Task: estimate the WC result for trigonal SiC (carborundum) (#156).
Answer: calculated bandgap energy 1.65 eV
In experiments on SiC (phase not stated), the band gap is 2.99 eV (indirect).

Q: What does PBEsol give for rhombohedral TiTaC2 (#166) (-0.5% biaxial strain in the (0001) plane)?
A: The calculated bandgap energy is 0.00 eV.

Task: estimate the r2SCAN result for rhombohedral AlCu (#166) (-1% biaxial strain in the (0001) plane).
Answer: calculated bandgap energy 0.00 eV
As measured, unstrained AlCu (body-centered orthorhombic) has a band gap of 0 eV (metallic, no gap).

Q: What does r2SCAN give for WMoO6 (P4/mmm) (at 2.5 GPa)?
A: The calculated bandgap energy is 0.19 eV.